Calculated properties

tetragonal ScTaO₄ (scandium tantalate) (I4̄m2), (100)-oriented surface, d_slab = 5.9 Å by DFT (r2SCAN) => ionization potential 6.5 eV